DFT-LDA gives HfO2:Ti (Pca2₁, Ti on 25% of cation sites) (cell and ions relaxed to zero stress, single Hf24Ti8O64 SQS cell, single-domain state, 1 along the long axis, 3 along P measured from the fluorite phase) (remark: not checked against measurements) a piezoelectric coefficient d33 of -1.9 pm/V, a piezoelectric coefficient d31 of -4.9 pm/V, a piezoelectric coefficient d32 of -2.3 pm/V, a piezoelectric coefficient d15 of -5.4 pm/V, a piezoelectric coefficient d24 of 10.8 pm/V and a clamped-film piezoelectric coefficient d33,f along c of -3.99 pm/V.
GGA-PBEsol gives wurtzite Al0.67Sc0.33N with Ca on 6.25% of the cation sites and compensating vacancies on 2.08% of the N sites (stress-free, one quasi-random Al29Sc16Ca3N47 cell, single domain) (remark: the same calculation in r2SCAN+rVV10 missed its lab check) a piezoelectric coefficient d33 of 29.8 pm/V, a piezoelectric coefficient d31 of -11.2 pm/V, a piezoelectric coefficient d15 of -3.8 pm/V and a clamped-film piezoelectric coefficient d33,f along c of 14.74 pm/V.